Relaxed structures from a DFT study of these cases:
- an In dangling bond (backed by two As and two O) with added OH near the interface of Al2O3 on In-terminated InAs(001)
- an In dangling bond (backed by two As and two O) near the interface of Al2O3 on In-terminated InAs(001)

They can include metastable forms and reference structures, such as a clean host or a free molecule. Learned potentials proposed many of the starting structures, and made any amorphous part.

A periodic cell (Al62As40H2In48O105), relaxed in HSE06:
257
Lattice="12.2171 0 0 0 12.2171 0 -0.1269 -0.2775 28.9809" pbc="T T T"
In 3.302 5.468 0.022
In 2.693 0.169 0.311
In 6.327 8.759 0.491
In 11.947 9.01 0.517
In 6.156 3.018 0.622
In 8.952 6.14 0.562
In 9.282 11.799 0.637
As 1.408 4.196 1.451
As 4.469 7.33 1.648
As 1.464 10.573 1.78
As 10.753 1.336 1.89
As 4.41 1.481 1.854
As 7.434 10.594 1.994
As 7.558 4.584 2.134
As 10.631 7.407 2.095
In 0.082 5.793 3.241
In 3.012 8.962 3.205
In 2.872 2.998 3.33
In 9.164 2.918 3.359
In 9.056 9.031 3.429
In 0.031 12.058 3.441
In 5.909 12.146 3.423
In 5.915 6.043 3.493
As 1.51 7.435 4.792
As 1.492 1.415 4.939
As 7.566 1.403 4.864
As 4.415 4.444 4.935
As 10.716 4.406 4.879
As 4.457 10.489 4.86
As 10.635 10.551 4.911
As 7.521 7.534 4.957
In 9.114 5.946 6.347
In 12.167 8.946 6.348
In 6.026 2.918 6.393
In 2.993 12.05 6.409
In 9.075 12.076 6.408
In 12.145 2.885 6.46
In 2.959 5.999 6.469
In 6.018 9.057 6.459
As 4.525 1.362 7.931
As 7.572 4.446 7.9
As 10.624 7.45 7.912
As 1.442 10.518 7.893
As 10.584 1.382 7.955
As 1.438 4.433 7.971
As 4.527 7.5 7.98
As 7.554 10.575 7.972
In 2.982 2.889 9.446
In 9.088 8.985 9.428
In 3.013 9.075 9.446
In 12.127 12.041 9.417
In 9.059 2.927 9.463
In 6.056 5.934 9.478
In 12.092 5.91 9.491
In 6.041 12.101 9.515
As 1.494 7.466 10.868
As 10.613 10.527 10.941
As 1.416 1.37 10.96
As 7.556 1.439 11.034
As 4.531 4.362 10.984
As 7.589 7.46 10.994
As 4.491 10.599 11.033
As 10.579 4.376 11.069
In 2.982 5.944 12.407
In 0.007 8.996 12.356
In 2.962 -0.042 12.547
In 6.031 8.987 12.484
In 9.11 12.081 12.463
In 12.105 2.8 12.574
In 5.997 2.878 12.633
In 9.096 5.963 12.587
As 4.417 7.496 13.921
As 10.784 7.527 13.92
As 7.468 10.662 13.923
As 1.444 4.432 13.962
As 1.414 10.562 13.955
As 10.656 1.204 14.178
As 4.435 1.391 14.224
As 7.45 4.491 14.166
In 9.232 9.278 15.19
In 8.759 2.558 15.355
H 8.756 6.761 15.445
In 3.188 3.318 15.543
In 0.012 5.957 15.512
In 2.956 9.152 15.49
In 5.809 6.049 15.653
O 8.107 7.438 15.657
In 12.045 11.677 15.722
In 5.859 11.873 15.724
O 7.189 1.302 15.988
O 4.755 10.057 16.13
O 11.008 9.931 16.282
O 4.011 5.053 16.479
O 10.842 5.113 16.659
O 1.353 6.685 17.011
O 3.644 7.769 17.136
O 1.187 0.097 17.218
O 6.222 7.427 17.185
O 8.275 9.7 17.213
O 2.387 2.629 17.345
Al 5.099 8.75 17.285
O 8.908 2.634 17.402
Al 7.94 7.905 17.528
O 1.71 9.659 17.458
Al 3.015 6.095 17.562
O 9.795 7.698 17.593
Al 7.27 1.333 17.757
O 11.453 1.791 17.776
O 8.187 5.329 17.826
Al 9.848 5.924 17.761
O 6 0.069 17.928
Al 0.92 1.702 17.93
Al 10.784 9.153 17.857
Al 1.39 8.086 18.119
O 8.672 0.396 18.375
Al 1.848 11.158 18.378
Al 8.657 10.879 18.472
Al 8.209 3.757 18.56
O 5.695 9.641 18.628
Al 9.972 1.72 18.686
O 6.725 2.757 18.73
O 10.416 10.614 18.794
O 2.618 4.879 18.948
O 12.047 8.449 18.919
O 3.42 11.474 18.914
Al 2.931 3.141 18.973
Al 5.097 11.249 19.01
O 2.437 7.354 19.333
O 7.641 7.663 19.331
O 5.544 5.09 19.415
O 10.053 5.868 19.491
O 1.579 2.144 19.592
O 9.197 3.004 19.834
Al 6.389 6.485 19.848
O 8.029 10.211 19.929
O 0.771 11.535 19.862
Al 5.804 3.514 20.05
O 4.225 2.633 20.089
Al 11.176 11.496 20.13
Al 6.581 9.143 20.184
O 10.604 0.921 20.277
O 5.286 7.805 20.31
Al 1.95 5.706 20.417
O 0.24 6.181 20.361
O 11.529 3.403 20.476
Al 11.137 5.054 20.589
Al 11.653 7.823 20.564
Al 3.584 7.901 20.566
Al 9.038 6.653 20.778
O 5.545 10.799 20.773
O 9.91 8.174 20.934
Al 0.813 2.804 21.039
O 7.457 6.063 21.227
O 2.992 9.413 21.241
Al 10.089 2.381 21.342
Al 1.53 -0.057 21.396
Al 8.93 9.738 21.405
O 3.116 6.49 21.501
O 10.603 10.542 21.515
O 3.286 0.09 21.613
Al 4.223 1.646 21.647
O 6.697 3.573 21.578
O 1.708 4.231 21.568
O 5.919 1.087 21.659
O 10.09 5.566 21.881
O 7.364 8.803 21.916
Al 4.083 10.661 21.927
O 0.301 8.288 21.969
O 0.826 1.398 22.09
Al 6.591 11.735 22.231
O 8.766 1.666 22.331
O 8.268 11.164 22.329
O 0.85 10.933 22.444
Al 1.666 9.339 22.505
Al 7.076 2.168 22.606
Al 7.094 5.147 22.701
O 3.839 2.702 22.94
O 10.982 2.957 22.903
O 5.293 5.161 23.006
Al 4.047 6.396 22.966
O 4.84 7.911 23.121
Al 11.427 10.765 23.081
O 5.362 10.934 23.17
Al 1.496 4.587 23.349
Al 8.979 0.192 23.429
O 0.125 5.623 23.407
Al 6.546 8.152 23.366
O 10.851 0.209 23.492
O 8.466 4.346 23.517
Al 12.063 1.696 23.631
Al 10.418 5.002 23.586
O 3.016 10.404 23.599
O 7.161 0.58 23.782
Al 0.023 7.446 23.794
O 1.795 8.236 23.835
Al 4.803 3.728 23.919
O 2.847 5.572 24.041
O 7.241 6.625 23.961
O 6.357 2.85 24.184
O 11.505 9.384 24.169
O 1.071 3.139 24.256
O 10.48 6.755 24.295
Al 4.271 11.308 24.447
O 8.936 11.339 24.94
O 6.575 9.083 24.95
O 4.499 0.68 25.053
Al 8.336 3.63 25.118
Al 2.668 9.181 25.064
O 0.618 0.904 25.228
Al 6.5 1.283 25.328
O 10.071 4.159 25.327
O 4.504 4.515 25.548
Al 7.496 10.465 25.524
Al 3.422 5.957 25.721
O 0.393 7.538 25.686
Al 7.324 6.402 25.751
O 3.579 7.758 25.754
O 4.217 10.154 25.781
O 8.184 2.014 25.896
Al 1.315 2.458 25.856
Al 11.99 9.28 25.891
Al 10.456 6.899 26.022
O 1.438 10.162 26.002
O 7.259 4.627 26.157
Al 5.213 8.441 26.155
O 6.458 11.731 26.215
O 11.387 10.926 26.422
Al 0.68 11.788 26.408
O 5.839 6.864 26.516
O 8.753 7.097 26.489
Al 9.703 11.181 26.54
Al 4.109 1.382 26.623
O 5.646 2.242 26.699
O 2.764 2.357 26.718
Al 5.671 4.036 26.767
Al 10.918 4.036 26.846
O 10.737 8.437 26.918
O 8.44 9.957 26.915
O 0.203 3.141 27.01
O 11.419 5.717 27.047
O 2.319 5.676 27.072
Al 5.123 10.976 27.106
Al 0.769 6.612 27.161
Al 8.729 1.798 27.606
O 4.058 -0.035 27.746
O 9.474 0.202 27.713
Al 9.113 8.563 27.747
O 5.522 9.395 27.713
O 10.091 2.884 27.911
O 0.965 0.359 27.994
H 9.164 5.03 28.1
O 5.021 4.26 28.396
O 0.953 7.58 28.548
O 7.549 1.672 28.841
In 11.967 2.065 28.799
O 8.029 7.733 28.926
O 10.033 9.719 28.97
